{"compound": "the gas-phase ion-pair formation e⁻ + WCl5(thf) → WCl4(thf)⁺ + Cl⁻ + e⁻", "system": "thf: tetrahydrofuran", "method": "B2GP-PLYP-D3(BJ)//ωB97X-D3(BJ)", "remark": "not checked against measurements", "thermochemical threshold Eth(0 K) [eV]": 6.51}